Task: estimate the PBEsol ΔSCF on r2SCAN+rVV10 geometries result for a surface Hf atom (bonded to 4 F and 4 O; 2.2 Å below the adsorbate-free surface's top heavy atom) beside intact adsorbed PH3 on fluorinated monoclinic HfO2(-111) surface (18.3 F/nm²) (0.76 nm⁻² coverage) (remark: its lab check passed, but had no case like this; the surface is metastable, as it has a lower form; its calibration, in a metal, may not carry over; a bond of the surface opens; less sure for a transition metal in a compound).
Answer: EB(Hf 4f7/2) (adsorbate-free surface E_vac = 0, calibrated to one experimental line) 24.25 eV